First-principles data

Crystal  Case  Functional  Remark  Ionization potential [eV]
PtS2Se2Sn  two-dimensional (2D) nanosheet, biaxial in-plane strain ε = +2.4%  PW91  -  5.7
ordered BiSbSe0.5Te2.5  two-dimensional (2D) nanosheet  HSE03  doubtful  5.4